First-principles data

crystal & space group & system & functional & mean isomer shift against CaSnO3 or SnO2 [mm/s] \\
\hline
BaSr3Sn2 & Pmc21 & 119Sn Mössbauer spectrum & r²SCAN & 1.85 \\
Sn5SbTe4 & I4/mmm & 119Sn Mössbauer spectrum & r2SCAN+rVV10 & 3.25 \\
Ca3 Sn12 Sr1 & P4/mmm, tetragonal & 119Sn Mössbauer resonance & r²SCAN & 2.59 \\
BaInSn2 & Pnma & 119Sn Mössbauer spectrum & r²SCAN & 2.24 \\
O12 S3 Sn2 & P-1, triclinic & 119Sn Mössbauer resonance & r²SCAN & 2.04 \\
Ni2 Sn1 Tb6 & Immm, orthorhombic & 119Sn Mössbauer resonance & r²SCAN & 1.81 \\
Ba2 Cu1 Pt3 Sn4 & P-4m2, tetragonal & 119Sn Mössbauer resonance & r²SCAN & 1.84 \\
Cl8 Cs2 Sn3 & C2/m, monoclinic & 119Sn Mössbauer resonance & r2SCAN+rVV10 & 4.13 \\
B1 Se3 Sn1 & P1, triclinic & 119Sn Mössbauer resonance & r2SCAN+rVV10 & 3.23 \\
LuFe6Sn6 & P6/mmm & 119Sn Mössbauer spectrum & r²SCAN & 1.76 \\
Pt1 Rh3 Sn4 & Pm, monoclinic & 119Sn Mössbauer resonance & r²SCAN & 1.74 \\
ZnSn2As3 & Cc & 119Sn Mössbauer spectrum & r2SCAN+rVV10 & 2.20 \\
Co4 Nd3 Sn13 & Pm-3n, cubic & 119Sn Mössbauer resonance & r²SCAN & 2.16 \\
Ir1 Mg2 Rh1 Sn4 & Amm2, orthorhombic & 119Sn Mössbauer resonance & r²SCAN & 1.75 \\
Cu2 Sn3 & P63/mmc, hexagonal & 119Sn Mössbauer resonance & r²SCAN & 2.31 \\
Rh1 Sn2 Sr2 & C2/m, monoclinic & 119Sn Mössbauer resonance & r²SCAN & 1.94 \\
Au3 La2 Ni1 Sn4 & P-4m2, tetragonal & 119Sn Mössbauer resonance & r²SCAN & 1.86 \\
Bi2Sn2O7 & Cc & 119Sn Mössbauer spectrum & r²SCAN & 0.09 \\
La1 Nb6 Sn5 & R-3m, rhombohedral & 119Sn Mössbauer resonance & r²SCAN & 1.75 \\
Ba2 Bi4 Sn3 & P-1, triclinic & 119Sn Mössbauer resonance & r2SCAN+rVV10 & 2.34 \\
Ag1 Ca1 S4 Sn2 & P2/m, monoclinic & 119Sn Mössbauer resonance & r²SCAN & 3.51 \\
Co3 Sn4 & C2/m, monoclinic & 119Sn Mössbauer resonance & r²SCAN & 1.94 \\
Ir1 La1 Ni1 Sn2 & P4/nmm, tetragonal & 119Sn Mössbauer resonance & r²SCAN & 1.63 \\
Ag1 Au1 Sn3 & C2/c, monoclinic & 119Sn Mössbauer resonance & r²SCAN & 2.47 \\